* bare TiN(100) versus amorphous Si3N4 with 4.3 NH2 and 4.3 NH per nm², initial uptake of RuO4 after the inhibitor HCOOH (100 Pa; a layer with a one-molecule gap in each cell wherever it stays), precursor at 10 Pa: transition-state theory on r2SCAN+rVV10 (no better than guessing on published processes) (remark: this method missed its lab check on sticking probabilities; first steps on ideal surfaces, not a film's selectivity; one patch of a glass that a learned potential made; the slab has a lower form; this approach missed its lab check on selectivity; uptake on Si3N4 may be too low; uptake on TiN(100) may be too high) orders of magnitude in uptake-rate ratio, TiN(100) over Si3N4, at 150 °C 4.7, orders of magnitude in uptake-rate ratio, TiN(100) over Si3N4, at 250 °C 4.5, orders of magnitude in uptake-rate ratio, TiN(100) over Si3N4, at 350 °C 4.3